Calculated properties

DFT (PBEsol) gives Be2ZnCdS4 (Pm) a theoretical smallest direct gap of 2.402 eV.
M06-SX gives wurtzite ZnS (ε_[11-20] = +2.4%, uniaxial) a theoretical smallest direct gap of 3.486 eV. Measurements on unstrained ZnS (2H, P63mc) find a band gap of 3.91 eV (2 K, gap at Gamma).
HSE06 hybrid DFT gives tetragonal scheelite BiVO4 (I41/a, #88) (ε_[001] = +2%, uniaxial) a theoretical VBM–CBM gap of 3.35 eV.
DFT (PBEsol) gives ZrTaAlC (P-6m2) an electronic density of states near the Fermi level (within about 0.2 eV) of 0.385 states/eV per atom, a Voigt–Reuss–Hill shear modulus of 109.4 GPa, a Young's modulus E in the Hill approximation of 269.5 GPa, a ΔE relative to P63mc of 9.34 meV per atom, a Poisson's ratio (Voigt–Reuss–Hill average) of 0.232 and a polycrystalline longitudinal sound velocity of 6.108 km/s.
r2SCAN+D3(BJ) gives TiS2 (R3m, #160) (in the unit cell of TiSe2) a theoretical smallest direct gap of 0.857 eV.
r2SCAN meta-GGA gives LaPtC2 (Amm2, #38) an electronic density of states near the Fermi level (within about 0.2 eV) of 0.358 states/eV per atom, a mean Fermi velocity ⟨v_F⟩ of 3.661 10⁵ m/s, an isotropically averaged Drude plasma energy of 3.050 eV and an orientationally averaged ρλ figure of merit of 21.55 10⁻¹⁶ Ω m².
HSE06 hybrid DFT predicts that FrRbSeS3 (Cm, #8) has an electronic density of states near the Fermi level (within about 0.4 eV) of 0.295 states/eV per atom.
HSE06 hybrid DFT predicts that Ag2Pt3Zn (P4/mmm) has a cell volume per atom of 15.6 Å³ per atom.
r2SCAN meta-GGA predicts that Sr2IrPtIn4 (Amm2, #38) (in the unit cell of Sr2CoIrIn4) has a lowest optical-branch frequency at the BZ center (negative for an imaginary mode) of 71.06 1/cm.
r2SCAN meta-GGA gives ordered Rb0.75Na0.25I (Cmmm, #65) a formation energy of -1.76 eV atom⁻¹.
HSE06 hybrid DFT gives EuMn2P2 (P-3m1, #164) (remark: doubtful) a formation energy of -0.90 eV atom⁻¹.
MACE-MPA-0 (machine-learned potential) gives Sn2Si7C (R3m, #160) (+1.5% (0001) biaxial strain, out-of-plane dimension fixed) a lowest optical-branch frequency at the BZ center (negative for an imaginary mode) of 47.76 1/cm.